First-principles data

crystal; space group; case; theory; remark; result
wurtzite GaN co-doped with Ca (8.33% of cation sites) and Ta (4.17% of cation sites); -; stress-free, one quasi-random Ga42Ca4Ta2N48 cell, uniform polarization reversal through the layered hexagonal structure; r2SCAN meta-GGA; "the same calculation in r2SCAN+rVV10 missed its lab check; real films switch at far lower fields"; "homogeneous-switching coercive field from the path's steepest slope, forward 33.5 MV/cm; intrinsic coercive field from the maximum slope of the switching path, backward 34.0 MV/cm"
O vacancy at the 180° domain boundary on the (100) plane in polar Pca2₁ ZrO2; -; with the tetragonal pattern kept and the polar layers in register, charge 0, defect at (0.25, 0.75, 0.25) of the non-polar parent's cell, 3-fold O site, one defect per 51 Å² of wall, wall moving with oxygen staying in its cation tetrahedron; r2SCAN on r2SCAN+rVV10 geometries; "not checked against measurements; the wall slides freely from some places; the fixed cell favours places midway through a step; depends on the cell's width"; "highest overall energy barrier for domain-wall motion past the defect in the easier direction 0.337 eV; overall DW propagation barrier across the defect site (harder direction) 0.347 eV"
the gas-phase dissociative ionization e⁻ + SiMe(SiH3) → Si(SiH3)⁺ + CH3 + 2 e⁻; -; -; ωB97M-V//ωB97X-D3(BJ); not checked against measurements; 0 K thermochemical threshold energy 10.61 eV
wurtzite Al0.67Sc0.33N with Mg on 4.17% of the cation sites and Hf on 4.17% of the cation sites; -; stress-free, one quasi-random Al28Sc16Hf2Mg2N48 cell; HSE06 hybrid DFT; the same calculation in r2SCAN+rVV10 missed its lab check; "ε∞,⊥ 4.83; electronic contribution-only relative permittivity ε∞,33, 3 ∥ c 5.08"
single ruthenium adatom on the (110) surface of tungsten whose outermost layer is 25 at.% ruthenium; -; -; r2SCAN+rVV10; the added element's arrangement is assumed; "minimum adatom–W distance in the ground-state adsorption geometry 2.36 Å; zad − z_top(clean) at the lowest-energy site 1.78 Å; net Bader charge at the lowest-energy adsorption site -0.55 e; adatom local spin magnetic moment, magnitude, by Hirshfeld analysis at the energetically most favorable site 0.00 μ_B"
clean AlN(10-10) slab; -; "F atom (bonded to Si, and to Al of the surface; one of 2 alike) of intact adsorbed SiF4, coverage 1.08 per nm²"; r2SCAN ΔSCF on r2SCAN+rVV10 geometries; "not checked against measurements; at best metastable, as a reacted form is lower"; F 1s BE shift, initial-state part (reference: F bonded to Si in gas-phase SiF4) 2.04 eV
InGaZnO4 (IGZO); P2/m; Ir on the Ga site, with its cations ordered, net spin 0 μB at charge +2 and 1 μB at charge +1; HISS + one-dimensional multiphonon theory with HSE06 coupling; such values missed their lab check badly, and real capture can be far faster; σp(T = 300 K) for direct multiphonon capture of a hole at a defect of charge +1 5.6e-19 cm²
clean (111) facet of Pt; -; reaction Mo(NtBu)2(NMe2)2 → Mo(NtBu)2(NMe2)* + NMe2* (Mo(NtBu)2(NMe2)2 = bis(tert-butylimido)bis(dimethylamido)molybdenum), 1.07 nm² cell, gas at 10 Pa; transition-state theory on r2SCAN+rVV10; "this method missed its lab check on sticking probabilities; its electronic state is in doubt; the saddle may be that of another motion"; "log10 of the frequency factor for reaction of the adsorbed molecule in s⁻¹ at 250 °C 13.1; log10[k(250 °C)/s⁻¹] for the adsorbed precursor state reacting 9.6"
a-GaZnO (Ga:Zn = 5:1); -; "O atom (bonded to 2 Ga and 1 Zn; 2.80 Å from the defect) at an O vacancy holding one H (charge -1; as H on metal; the missing O was bonded to 3 Ga; nearest metals Ga at 1.3 Å, Ga at 2.0 Å, Ga at 2.4 Å, Ga at 3.0 Å and Ga at 3.5 Å)"; LAK on r2SCAN geometries; "such values missed their lab check; a learned potential made the glass; metals trap two of the electrons, and in HSE06 such forms are almost never as stable as charge +1"; C_Q(¹⁷O) 4.64 MHz
silicon oxidation by aqueous HOCl in the cluster approximation (Si-Si bond of Si(OH)3-SiH3); -; 3 further explicit waters, etchant at 1 mol/L, one-step oxidation; r2SCAN-D4/SMD//B3LYP-D4; "this method missed its lab check; the change with temperature is unreliable"; log10 of the Eyring rate constant per bond (s⁻¹) at 80 °C and 1 M etchant 2.6
amorphous In-Ga-Zn-O (In:Ga:Zn = 1:3:2); -; "O atom (bonded to 1 In, 1 Ga and 1 Zn; 2.96 Å from the defect) at an O vacancy (charge +2; the missing O was bonded to 2 In, 1 Ga and 1 Zn; nearest metals Ga at 2.1 Å, In at 2.3 Å, Zn at 2.5 Å, In at 2.7 Å and Ga at 3.6 Å)"; HSE06 on r2SCAN geometries; "such values missed their lab check; a learned potential made the glass; includes a lasting rearrangement of the glass"; C_Q(¹⁷O) 4.36 MHz
a-Al2O3 slab with 7.2 surface OH per nm²; -; "reaction [C5H7O2]* + HfCl4 → Cl* + [C5H7O2]HfCl3* at a full inhibitor layer of acetylacetone (enol) (bound by Hacac + OH* → C5H7O2* + H2O; 3.6 per nm²), 1.11 nm² cell, gas at 10 Pa"; transition-state theory on ωB97M-V//r2SCAN+rVV10; "not checked against measurements; a product has no bond to the surface, and might desorb; an unconfirmed saddle; one patch of a glass that a learned potential made; the slab has a lower form; with estimated vibrations"; "common logarithm of the net per-site reaction rate in s⁻¹ at 150 °C, competition from other reactions ignored -2.6; common logarithm of the net per-site reaction rate in s⁻¹ at 250 °C, competition from other reactions ignored 0.4; common logarithm of the net per-site reaction rate in s⁻¹ at 350 °C, competition from other reactions ignored 1.6"
CaNiGa2; Cmcm; r2SCAN structure, axes a < c < b; LAK + Boltzmann transport with a constant relaxation time; the same calculation in r2SCAN missed its lab check on Hall coefficients for a constant mean free path; "initial slope dρ_H/dB of the ordinary Hall resistivity for B ∥ a at 295 K (negative if electron-like) 0.017 ×10⁻¹⁰ m³/C; ordinary Hall coefficient for B ∥ b and ωcτ ≪ 1 at 295 K (RH < 0 for electrons) 2.69 ×10⁻¹⁰ m³/C; low-field ordinary Hall coefficient RH at 295 K for B ∥ c -0.320 ×10⁻¹⁰ m³/C; direction-averaged ordinary low-field Hall coefficient RH at 295 K (negative for electrons) 0.795 ×10⁻¹⁰ m³/C"
SiGe (F-43m) with Sb on 3.12% of the Si sites (7.3×10²⁰ cm⁻³); -; ordered alloy, periodic array of neutral dopants, at the undoped r2SCAN lattice, no spin-orbit coupling; LAK on r2SCAN geometries; not checked against measurements; "energy separation of the L valley from the lowest conduction band minimum in the undoped crystal 0.451 eV; change from undoped to doped in the band-edge-referenced energy of the L conduction valley -0.003 eV"
amorphous SiO2 with 4.1 OH per nm²; -; "methoxo(methyl)bis(methylcyclopentadienyl)hafnium adsorbed on a full inhibitor layer of trimethoxy(propyl)silane (bound by Si(nPr)(OMe)3 + H* → SiC5H13O2* + CH4O; 2.8 per nm²), 1.45 nm² cell"; transition-state theory on HSE06-D3(BJ)//r2SCAN+rVV10; "not checked against measurements; one patch of a glass that a learned potential made; the slab has a lower form; with estimated vibrations"; "log10 k_des (k_des in s⁻¹) for desorption of the intact molecule at 150 °C 11.2; log10 k_des (k_des in s⁻¹) for desorption of the intact molecule at 250 °C 12.6"
reaction of the [Cu(H2O)4]⁺ cation with the CO3²⁻ dianion in water to produce [Cu(CO3)(H2O)]⁻ plus 3 H2O; -; ligand, in any protonation state: carbonate; ωB97M-V/SMD//B3LYP-D4 with 12 explicit outer waters; "this method missed its lab check; the method's mean absolute error on like measurements is 1.8 log units"; "base-10 logarithm of the binding constant K at 25 °C 5.2; standard reaction Gibbs energy at 25 °C -29.5 kJ/mol"
uncovered (111) face of iridium; -; "B atom (in BCl2; bonded to 2 Cl, and to Ir of the surface) of reacted BCl3 (split into BCl2 (on Ir) and Cl (on Ir)), coverage 0.98 per nm²"; r2SCAN ΔSCF on r2SCAN+rVV10 geometries; "not checked against measurements; other products may be lower"; "B 1s CLS relative to B coordinated to 3 Cl in an isolated BCl3 molecule, with the pre-adsorption surface work function added -3.94 eV; initial-state B 1s CLS vs B bonded to 3 Cl in BCl3(g), after adding Φ of the adsorbate-free surface -0.64 eV; core-hole relaxation component of the boron 1s binding energy shift relative to B bonded to 3 Cl in an isolated BCl3 molecule, vacuum-aligned by adding the work function of the adsorbate-free slab -3.30 eV"
the reaction CHNH* → CH* + NH* on Si/Ti-terminated C54-TiSi2(131) (axes a < b < c); -; -; optB88-vdW//rev-vdW-DF2; the same calculation in rev-vdW-DF2 missed its lab check; activation energy from the adsorbed reactant 1.12 eV
Rh(CH2CHCH2)* -> Rh(CH2CCH2)* + H* on RhSi(011) with the MnP structure, Si-terminated, in the b < a < c setting; -; -; optB88-vdW//rev-vdW-DF2; "the same calculation in rev-vdW-DF2 missed its lab check; the barrier may be too low, as DFT didn't follow the whole path"; activation energy from the adsorbed reactant 1.53 eV
a-GaZnO (Ga:Zn = 1:1); -; "Zn atom (with a share of the trapped electrons; neighbours O at 2.02, 2.03 and 2.47 Å; nearest metal Zn at 2.41 Å; 2.78 Å from the defect) at interstitial H (charge -1; as a hydroxyl; nearest metals Ga at 2.5 Å, Ga at 2.5 Å, Zn at 2.5 Å, Zn at 2.6 Å and Zn at 2.8 Å)"; r2SCAN meta-GGA; "a learned potential made the glass; metals trap two of the electrons, and in HSE06 such forms are almost never as stable as charge +1"; ns(defect) − ns(no defect) within the same atom's sphere 0.19
wurtzite-type ZnO with magnesium substituted on 66.7% of the cation sites; -; (0001) film at -3% biaxial strain, one quasi-random Mg32Zn16O48 cell, lowest unconstrained path found for polarization reversal in 48 formula units; r2SCAN+rVV10; not checked against measurements; polarization switching barrier 71.8 meV per formula unit
MoF3 adsorbed on Mo/Si-terminated tetragonal MoSi2(110); -; -; RPBE//rev-vdW-DF2; the same calculation in rev-vdW-DF2 missed its lab check on binding energies; "adsorption Gibbs free energy ΔG_ads(T, p) at T = 200 °C and p = 10 Pa, harmonic approximation -1.38 eV; adsorption Gibbs free energy ΔG_ads(T, p) at T = 300 °C and p = 10 Pa, harmonic approximation -1.10 eV; adsorption Gibbs free energy ΔG_ads(T, p) at T = 400 °C and p = 10 Pa, harmonic approximation -0.83 eV"
Cu (copper); Fm-3m; H_i diffusion, no tunneling; RPBE + harmonic transition-state theory on rescaled r2SCAN geometries and vibrations; the same calculation in r2SCAN missed its lab check on activation energies; "log10 of the diffusion coefficient in m²/s at 100 °C -11.3; log10 of the diffusion coefficient in m²/s at 400 °C -9.0; log10 of the diffusion coefficient in m²/s at 800 °C -8.0; apparent activation energy of the diffusion coefficient at 400 °C 0.37 eV; base-10 logarithm of the Arrhenius prefactor for diffusion in m²/s at 400 °C -6.2"
2,2,6,6-tetramethyl-3,5-heptanedione (enol) adsorbed on Ru(0001), with a full layer of H in fcc hollows; -; coverage 0.63 per nm², intact; r2SCAN+rVV10; -; "energy cost of deforming the surface to its adsorbed geometry 0.00 eV; energy cost of distorting the adsorbate from its free geometry to its adsorbed geometry 0.08 eV; interaction energy of adsorbate and substrate frozen in their adsorbed geometries -0.87 eV; Ec^nl contribution to E_ads -0.71 eV"
a-InZnO (In:Zn = 1:5); -; "O atom (bonded to 3 In; 2.70 Å from the defect) at interstitial H (charge +1; as a hydroxyl; nearest metals Zn at 2.4 Å, In at 2.8 Å, Zn at 2.8 Å, Zn at 2.8 Å and In at 2.9 Å)"; HSE06 on r2SCAN geometries; "such values missed their lab check; a learned potential made the glass; includes a lasting rearrangement of the glass; the sign means little, as η is near 1"; C_Q(¹⁷O) 4.13 MHz
layer of adsorbed CO on silicon-terminated NbSi2 (10-12); -; 1.53 nm² cell; rev-vdW-DF2; not checked against measurements; "coverage-averaged adsorption energy at 0.7/nm², per adsorbate, negative when stable -1.41 eV; coverage-averaged adsorption energy at 2.0/nm², per adsorbate, negative when stable -1.36 eV; coverage-averaged adsorption energy at 3.9/nm², per adsorbate, negative when stable -1.32 eV; coverage-averaged adsorption energy at 5.9/nm², per adsorbate, negative when stable -1.27 eV; coverage-averaged adsorption energy at 6.5/nm², per adsorbate, negative when stable -1.18 eV; coverage-averaged adsorption energy at 7.8/nm², per adsorbate, negative when stable -1.06 eV"
hydroxylated monoclinic HfO2(-111), with 2.3 terminal OH and 2.3 bridging OH per nm²; -; "C atom (in C6H18N3Zr; bonded to 3 H and N; one of 6 alike) of the adsorbed product of the step O-H* + Zr(NMe2)4 → O-Zr(NMe2)3* + HNMe2, coverage 0.76 per nm²"; PBEsol ΔSCF on r2SCAN+rVV10 geometries; "not checked against measurements; the product may have lower forms"; C 1s BE shift vs. C bonded to 3 H and N in TDMAZ vapor -0.28 eV
amorphous In-Ga-Zn-O (In:Ga:Zn = 1:1:2); -; "O atom (bonded to 1 In, 1 Ga and 1 Zn; 2.68 Å from the defect) at an O vacancy holding one H (charge -1; as H on metal; the missing O was bonded to 1 Ga and 2 Zn; nearest metals Zn at 1.6 Å, Zn at 1.9 Å, Ga at 2.0 Å, Zn at 2.9 Å and Ga at 3.3 Å)"; r2SCAN meta-GGA; "such values missed their lab check; a learned potential made the glass; it may ionize in a larger cell; metals trap two of the electrons, and in HSE06 such forms are almost never as stable as charge +1"; "C_Q(¹⁷O) 4.90 MHz; quadrupolar asymmetry 0.06"
removal of one neutral hydrogen atom from SiH2(OSiH3)⁺ in vacuum to leave SiH(OSiH3)⁺; -; -; ωB97M-V//ωB97X-D3(BJ); not checked against measurements; ΔE_diss(0 K) 3.72 eV
the reaction cyclo[CCHCHCHCH]* → cyclo[CCCHCHCH]* + H* on Mo(111); -; -; RPBE//rev-vdW-DF2; not checked against measurements; energy of reaction with all species adsorbed separately -0.52 eV
brookite titania; -; -; rev-vdW-DF2; not checked against measurements; harmonic formation enthalpy at 298 K relative to solid Ti and gaseous O2 at 1 bar -3.199 eV atom⁻¹
polar o-Hf0.5Zr0.5O2 co-doped on the cation sublattice with Al (6.25%) and W (3.12%); -; stress-free, one quasi-random Zr15Hf14Al2WO64 cell; DFT-LDA; "not checked against measurements; uncertain, as one strain is very soft"; "Hill bulk modulus, BH 214 GPa; shear modulus (Voigt–Reuss–Hill average) 107 GPa"